Within r²SCAN on HSE06 geometries, the vacancy-carbon pair (Vac<sub>Si</sub>–C<sub>Si</sub>) in 4H-silicon carbide (4H phase, S = 3/2 center at the Si h site and Si k site, net charge -1 e, local symmetry close to Cs) (remark: such values missed their lab check; not corrected for spin contamination; values under 150 MHz may be the supercell's; D's sign means little) is found to have a spin-spin contribution to the zero-field splitting D of 418 MHz and an unsigned ZFS E value (electron spin dipolar term only) of 136 MHz.
Within r²SCAN+rVV10, polar orthorhombic (Pca21) HfO2 with Gd on 6.25% of the cation sites, Si on 3.12% of the cation sites and compensating vacancies on 1.56% of the O sites (stress-free, one quasi-random Hf29Gd2SiO63 cell, uniform polarization reversal through the tetragonal structure) (remark: not checked against measurements) is found to have an energy barrier to polarisation reversal, ΔE<sub>b</sub> of 55.0 meV per formula unit, an energy of the polarization-reversed state with respect to the starting state, for a fixed dopant arrangement of 36.7 meV per formula unit and a ferroelectric polarization P<sub>s</sub> along c, half of the total reversal 2P_s of 45.2 μC/cm².
Within PBEsol on HSE06 geometries, a regular Si-Si bond with added 2 F (charge 0; 0.6 Å into the Si from the interface; nearest its centre are Si at 1.3 Å, O at 1.6 Å and O at 1.6 Å) in a stack of SiO<sub>2</sub>-covered Si(001) (model #3) (remark: atoms' shifts narrowly missed their lab check; one small model of the interface; atoms move off their sites) is found to have an initial-state Si 2p XPS shift produced by the defect at a single atomic site 3.1 Å from its center of 0.27 eV, an initial-state Si 2p XPS shift produced by the defect at a single atomic site 3.2 Å from its center of 0.04 eV, an initial-state Si 2p XPS shift produced by the defect at a single atomic site 3.5 Å from its center of 0.52 eV, an initial-state Si 2p XPS shift produced by the defect at a single atomic site 3.6 Å from its center of 0.21 eV, an initial-state Si 2p XPS shift produced by the defect at a single atomic site 4.0 Å from its center of -0.01 eV and a defect-induced O 1s core-level binding energy shift (initial-state approximation, single atom at 4.1 Å from the defect centre, lower-valued of 2 groups there) of -0.13 eV.
scission of surface-bound SiH<sub>2</sub>CH<sub>3</sub> into surface-bound CH<sub>3</sub> and SiH<sub>2</sub> on Ru(0001) was studied in harmonic transition-state theory on r²SCAN+rVV10//rev-vdW-DF2 (remark: the same calculation in rev-vdW-DF2 missed its lab check on barriers; a bond is so stretched that an adsorbate may be little more than its pieces; the barrier may be far too high, as the path may not begin at the reactant's lowest pose), where its log10 k<sub>fwd</sub> (s⁻¹) at 200 °C equals 0.1, its log10 k<sub>fwd</sub> (s⁻¹) at 300 °C equals 2.2 and its log10 k<sub>fwd</sub> (s⁻¹) at 400 °C equals 3.7.
Within rev-vdW-DF2, CH<sub>2</sub>NH on the Al-terminated (001) surface of θ-phase CuAl<sub>2</sub> is found to have a ΔZPE of adsorption of 0.07 eV, a net atoms-in-molecules (AIM) charge of the adsorbate of -1.61 e, a ΔΦ (after minus before adsorption) at one adsorbate per 1.46 nm² of -0.21 eV and a wavenumber of the stiffest harmonic adsorbate mode of 3288 cm^-1.
Within r²SCAN on r²SCAN+rVV10 geometries, a C atom (in C6O6W; bonded to O and W; 4.3 Å above the adsorbate-free surface's top heavy atom) of reacted W(CO)6 (inserted into a surface Si-N bond) on amorphous Si3N4 with 4.3 NH2 and 4.3 NH per nm² (coverage 0.86 per nm²) (remark: one small patch, and a learned potential made the glass; the surface is metastable, as it has a lower form; other products may be lower) is found to have a ground-state QTAIM charge of C of 0.80 e, a q<sub>Bader</sub>(C) with the core hole (hole charge included) of 0.24 e and a Bader electrons gained by the adsorbate upon core-hole creation (overestimates the charge transfer) of 0.17.
Within DFT (r2SCAN), Mn at the Σ5 (210)[001] symmetric tilt grain boundary in fcc Cu (one solute atom per 0.86 nm²) (remark: only its sign was checked against measurements) is found to have a solute-induced change in the work of separation per solute atom in the Rice-Wang model, lowest-energy site on either fracture surface (negative = embrittling) of 0.08 eV and a ΔW<sub>sep</sub> (solute at its lowest-energy fracture-surface site) of 0.01 J/m2.
Within rev-vdW-DF2, solid Zr(C7H7)2Cl2 (C7H7 has SMILES C=Cc1cc[cH-]c1) (molecular crystal, space group C2/c, 2 formula units per primitive cell) (remark: this method missed its lab check on differences between like compounds; probably too high, as the crystal has no thermal expansion or disorder) is found to have an entropy change from crystal to vapour at 298 K and a pressure of 1 bar of 230 J/(mol K).
the reaction Mo((CH3)3CN)* → MoN* + CH3C(CH3)CH3* on Mo/N-terminated β-Mo2N(001) was studied in rev-vdW-DF2 (remark: the barrier may be too low, as DFT didn't follow the whole path), where its transition-state C–N bond length for the bond being broken equals 2.10 Å, its absolute value of the transition-state imaginary frequency, frozen slab equals 318 cm^-1, its Q<sub>ads</sub>^TS (Bader, net) equals -0.26 e and its ZPE correction to the forward barrier equals -0.10 eV.
the gas-phase reaction Nb(NtBu)Cl3 → Nb(NtBu)Cl2 + Cl was studied in CCSD(T)//PBE0-D3(BJ) (remark: not checked against measurements), where its bond dissociation enthalpy, ΔH_298 equals 438.0 kJ mol⁻¹.
wurtzite AlN with Zn on 8.33% of the cation sites and Ti on 8.33% of the cation sites ((0001) film at -2% biaxial strain, one quasi-random Al40Zn4Ti4N48 cell) was studied in DFT (r2SCAN) (remark: not checked against measurements), where its clamped static relative permittivity perpendicular to the c axis equals 8.48 and its ε<sub>zz</sub> (static, z ∥ c) at constant strain equals 10.76.
Within DFT (PBEsol), diffusion of the B<sub>Sc</sub>-Vac<sub>Sc</sub> complex in cubic scandium oxide (Ia-3, no. 206) (path: the lowest for long-range travel, charge -3) (remark: a rival form or path lies close; not checked against measurements) is found to have a pressure derivative of the migration barrier, dE_m/dP of -0.9 Å³, a minimum ∂E<sub>m</sub>/∂ε<sub>biax</sub> over orientations, (001) plane, tensile strain positive of -120 meV/%, a highest slope of migration energy vs. tensile biaxial strain in the (001) plane among hop orientations of 205 meV/%, a min. dE_m/dε over orientations (uniaxial stress ∥ [110], tensile ε > 0) of -61 meV/% and a largest (most positive) strain coefficient of the migration energy among orientations, under uniaxial tension along [110] of 103 meV/%.
Within r²SCAN+rVV10//rev-vdW-DF2, NH<sub>3</sub>(ad) → NH<sub>2</sub>(ad) + H(ad) on Cp/Rh(111) (Cp precoverage 1.3 × 10¹⁴ cm⁻²) (in-plane cell area 1.57 nm²) (remark: the same calculation in rev-vdW-DF2 missed its lab check on clean surfaces' barriers; the slab's lower magnetic state isn't used) is found to have an activation energy (E<sub>a</sub>) relative to the adsorbed reactant state of 1.36 eV, a reverse E<sub>a</sub> relative to isolated adsorbed products of 1.39 eV and an E<sub>TS</sub> relative to the gas-phase reactant of 0.27 eV.
Within HSE06-D3//r²SCAN+rVV10, adsorbed SnCl<sub>4</sub> on unpassivated Ge(100) with a p(2×2) buckled-dimer reconstruction (molecular adsorption, coverage 0.78 nm⁻²) (remark: the same calculation in r2SCAN+rVV10 missed its lab check; the program warned about an electronic state; partly dissociated, with a bond stretched by over 18%; the gap nearly closes, so it's sensitive to the cell and method; at best metastable, as a reacted form is lower in r2SCAN+rVV10) is found to have an adsorption energy, negative when adsorption is favourable of -2.87 eV.
Within binary-encounter-Bethe (BEB) theory on Hartree-Fock orbitals with an ωB97M-V threshold, gaseous CoCl2(tmeda) (name: dichloro(tetramethylethylenediamine)cobalt) (remark: not checked against measurements; Hartree-Fock's electronic state may differ from DFT's) is found to have a total electron-impact ionization cross section at 10 eV of 0.139 Å², a total electron-impact ionization cross section at 12 eV of 0.961 Å², a total electron-impact ionization cross section at 15 eV of 3.42 Å², a total electron-impact ionization cross section at 20 eV of 8.95 Å², a total electron-impact ionization cross section at 30 eV of 17.7 Å² and a total electron-impact ionization cross section at 50 eV of 25.6 Å².
Within PBEsol (partly with r²SCAN force constants) + T-matrix and Boltzmann transport, magnesium replacing boron in c-boron nitride (charge state -1, free-carrier scattering neglected, defect concentration 1 × 10²⁰ cm⁻³) (remark: the same calculation in r2SCAN missed its lab check on dopants that give free carriers; the defect's scattering is probably a little low) is found to have a κ<sub>L</sub> at 200 K of 737 W/mK, a κ<sub>L</sub> at 400 K of 327 W/mK and a κ<sub>L</sub> at 600 K of 266 W/mK.
an isolated V⁰–Zr⁰ atom pair (unrestricted formalism, lowest electronic state obtained) was studied in scalar-relativistic r²SCAN, where its net number of unpaired electrons at 1.2 Å equals 1, its net number of unpaired electrons at 1.3 Å equals 1, its net number of unpaired electrons at 1.4 Å equals 1 and its net number of unpaired electrons at 1.8 Å equals 3.
Within r²SCAN+rVV10, the band of the bend of OH bonded to two Zr (the higher in wavenumber of 2 such; 4 modes per cell) at the reacting site before the step O-H* + MoO2Cl2 → O-MoO2Cl* + HCl on hydroxylated monoclinic ZrO2(-111), with 4.5 bridging OH per nm² (1.3 nm² cell) (remark: such values missed their lab check in r2SCAN+rVV10) is found to have a harmonic freq. (intensity-weighted avg.) of 771 cm^-1 and a harmonic wavenumber ν̃ of the deuterated analogue (D instead of H) of 572 cm^-1.
Within vdW-DF2, adsorbed MoO<sub>2</sub>Cl<sub>2</sub> on bare Pd(111) (coverage 0.95 per nm², reacted: split into MoO2Cl (on Pd) and Cl (on Pd), 1 Mo-Cl bond opened) (remark: the same calculation in r2SCAN+rVV10 missed its lab check; other products may be lower) is found to have a reactive adsorption energy relative to the gas-phase molecule (negative = exothermic) of -1.10 eV.
Within r²SCAN-D4//ωB97X-D3(BJ), the gas-phase dissociative electron attachment e⁻ + SnMe3Cl → SnMe3⁻ + Cl (remark: not checked against measurements) is found to have a thermodynamic threshold (T = 0 K) of 2.71 eV.
Within DLPNO-CCSD(T)/CBS//B3LYP-D4 plus ωB97M-V/SMD solvation, the aqueous cleavage of the Si-O bond of SiF2-O in the ring SiF2O(SiH2O)2 (a cluster model of strained SiO2) by F⁻ (3 additional explicit water molecules, 1 M etchant, associative mechanism) (remark: this method missed its lab check) is found to have a Gibbs free energy barrier at 25 °C (largest rise from the reactants or any preceding minimum) of 48.7 kJ mol⁻¹ and a lg(k/s⁻¹) per bond from Eyring theory at 25 °C and c(etchant) = 1 mol/L of 4.3.
Within optB88-vdW//r²SCAN+rVV10, the reaction O-H* + Hf(NMe2)4 → O-Hf(NMe2)3* + HNMe2 (Hf(NMe2)4 = tetrakis(dimethylamido)hafnium) at a full inhibitor layer of (dimethylamino)trimethylsilane (bound by SiMe3(NMe2) + H* → SiC3H9* + C2H7N; 2.7 per nm²) on amorphous MoO<sub>3</sub> with 4.1 OH/nm² (model of the native oxide on Mo) (A = 1.46 nm² per cell) (remark: not checked against measurements; a surface atom is drawn up, over an unknown barrier; may be too low, as electrons probably enter the slab's coarsely sampled conduction band; one patch of a glass that a learned potential made) is found to have a reaction energy before product desorption, relative to the separated reactants of -1.88 eV and a ΔE, separated reactants → separated products of -1.00 eV.
Ge(GeH<sub>3</sub>)<sub>2</sub>(OH)-H oxidation at the Ge-H bond (Ge cluster model, oxidant: H<sub>2</sub>O<sub>2</sub>, solvent: water) (single-step oxidation in 1 M etchant, 3 extra water molecules treated explicitly) was studied in r²SCAN-D4/SMD//B3LYP-D4 (remark: this method missed its lab check), where its Gibbs energy change ΔG for forming the prereaction complex from the separated reactants at 25 °C equals 15.2 kJ mol⁻¹, its Gibbs energy of the transition state relative to the separated reactants (Ge-O forms, H-O forms, Ge-H breaks, O-O breaks and H transfer, 25 °C) equals 78.8 kJ/mol and its G<sub>rel</sub> of the product complex (25 °C, reference: infinitely separated reactants) equals -369.1 kJ mol⁻¹.
electron-impact cracking of ZrCl(OH)<sub>2</sub> gas to Zr(OH)<sub>2</sub>⁺ + Cl + 2e⁻ was studied in B2GP-PLYP-D3(BJ)//ωB97X-D3(BJ) (remark: not checked against measurements), where its thermodynamic threshold (T = 0 K) equals 11.61 eV.